Calculated properties

hexagonal Au2SnBi (P-6m2) by DFT (PBEsol) (remark: doubtful) -> c 5.562 Å
tetragonal TeMoO6 (P4mm) by DFT (PBE) (remark: doubtful) -> c 3.888 Å